Formula	System	Method	Remark	Result
low-density amorphous InGaZnO₄ (5.24 g/cm³)	In atom (bonded to 5 O; 3.28 Å from the defect) at an O vacancy (charge 0; the missing O was bonded to 1 In, 1 Ga and 1 Zn; nearest metals Ga at 1.5 Å, Zn at 1.7 Å, In at 2.3 Å, Zn at 3.0 Å and Zn at 3.2 Å)	HSE06 on r2SCAN geometries	such values missed their lab check, which had only other elements; a learned potential made the glass; the structure isn't a minimum in HSE06	quadrupole coupling constant C_Q of ¹¹⁵In -156 MHz
amorphous In-Ga oxide (In:Ga = 1:1)	In atom (bonded to 6 O; to 5 O without the defect; 2.70 Å from the defect) at interstitial H (charge +1; as a hydroxyl; nearest metals In at 2.7 Å, Ga at 2.7 Å, In at 2.7 Å, Ga at 2.8 Å and In at 2.9 Å)	r2SCAN meta-GGA	such values missed their lab check, which had only other elements; a learned potential made the glass; includes a lasting rearrangement of the glass	quadrupole coupling constant C_Q of ¹¹⁵In -167 MHz; quadrupole asymmetry parameter η 0.67